We ran HSE06 hybrid DFT on the (V_Si–V_Si) defect complex in diamond cubic silicon (space group Fd-3m, cubic) (charge +1, spin 1/2, about C2h symmetry, nucleus: Si with 4 Si at 2.34 to 2.38 Å, 3.86 Å from the atom with the most spin, mean of 4 alike) (remark: the ground state is unsure; not the lowest state that a search found; the isotropic part lacks core polarization) and found that its principal ²⁹Si hyperfine value (smallest in size) is -16.5 MHz, its principal ²⁹Si hyperfine value (middle in size) is -17.0 MHz and its principal ²⁹Si hyperfine value (largest in size) is -21.5 MHz.